{"formula": "γ-CaP2O6", "xc": "DFT (r2SCAN)", "highest polar LO phonon frequency [cm⁻¹]": 1330}